trigonal hafnium tungstate (HfW2O8) (P-3m1) | PET-OMAD-S+D3(BJ) (machine-learned potential) | atomic volume 15.7 Å³ per atom
Cd5HgS3Te3 (Cm), +0.8% biaxial strain in the (001) plane | r2SCAN | effective mass of electrons 0.09 m_0
monoclinic Br4 Cl2 Cs1 Li1 Te1 (C2) | PBEsol (remark: doubtful) | orientationally averaged effective hole mass (harmonic average) 5.502 m_0
tetragonal Ag3 F7 Mg2 (I4/mmm), pressure: 16 GPa | PBEsol | median optical transition energy 10.30 eV
trigonal Hf4 S10 Zr1 (P-3m1) | HSE06 | calculated E_gap 1.62 eV
WNb2Pt (Amm2), on the lattice of WMo2Pt | TPSS | calculated E_gap 0.00 eV
triclinic C4H12F4O2S2Sn2 (P-1) | SevenNet-0+D3(BJ) (machine-learned potential) | enthalpy of formation -0.82 eV atom⁻¹
tetragonal Cu2 Eu1 Ga2 (P4/nmm) | MACE-MPA-0 (machine-learned potential) | softest optical mode frequency at q = 0 (negative if unstable) 36.66 cm-1
triclinic C6H5ClN2 (P-1) | HSE06+D3(BJ) (remark: doubtful: the cell isn't fully relaxed) | calculated E_gap 3.51 eV
YbCl2 (Pnnm), on the lattice of YbBr2 | r2SCAN | bulk modulus B 16 GPa
Ce3ZnN (P4/mmm) | SCAN+rVV10 | atomic volume 20.7 Å³ per atom
tetragonal Fe1 Ir3 Zr4 (I4/mmm) | rev-vdW-DF2 (remark: doubtful: it includes the strain energy of another functional's geometry) | enthalpy of formation -0.71 eV atom⁻¹
trigonal Ge3 Si1 (P3m1), under biaxial strain of +3% in the (0001) plane | r2SCAN | atomic volume 23.2 Å³ per atom
full-Heusler ZrCo2Ga (Fm-3m) | PET-OMat-S (machine-learned potential) | modulus of rigidity (Hill average) 68.84 GPa | Hill-averaged Young's modulus 179.8 GPa | elastic stiffness c11 230.5 GPa | elastic stiffness c12 116.0 GPa | elastic stiffness c44 77.85 GPa | ν_VRH 0.306
monoclinic Cs1 K2 Pt2 Rb1 Te4 (C2) | HSE06 | a-axis lattice constant 9.123 Å | lattice parameter b 10.76 Å | lattice parameter c 8.033 Å | calculated density 5.622 g/cm³ | ⟨d_NN⟩ 3.041 Å | lattice angle β of the conventional cell 116.2 deg
trigonal B1 Ba2 Br1 O3 (P321) | PBEsol (remark: doubtful: two programs disagree under PBEsol) | calculated E_gap 2.84 eV
tetragonal Cl2 Cr1 F4 La1 (I4/mmm), AFM, alternating (110) planes | PBE0 (remark: doubtful: it includes the strain energy of another functional's geometry) | energy referenced to the state obtained from a ferromagnetic (FM) initial guess -0.82 meV per Cr atom
cubic Pt1 Zn7 (Fm-3m) | WC | atomic volume 13.6 Å³ per atom
monoclinic Cd1 Mg3 S3 Se3 Zn2 (Cm) | r2SCAN | calculated E_gap 2.32 eV
trigonal Cr1 Hf1 Mo2 N4 (P3m1) | r2SCAN | a-axis lattice constant 2.938 Å | lattice parameter c 10.97 Å | calculated density 9.684 g/cm³ | ⟨d_NN⟩ 2.163 Å
rhombohedral O6 Si1 Sn1 Zn2 (R3) | SevenNet-0 (machine-learned potential) | atomic volume 10.2 Å³ per atom
tetragonal Cd3 S1 Se3 Sn1 (I4mm), constrained to the SnGe3SSe3 lattice | PBEsol | optical reflectance for 589 nm light 39.05 % | n at 589 nm 3.322 | extinction coefficient at 589 nm 1.767 | n at 193 nm 1.192 | extinction coefficient at 193 nm 1.805
trigonal Cs1 Ge2 K1 P2 (P3m1) | PET-OMat-S (machine-learned potential) | atomic volume 27.8 Å³ per atom
HfPdNiGa (F-43m), on the lattice of TiPdNiGa | HSE06 | calculated E_gap 0.00 eV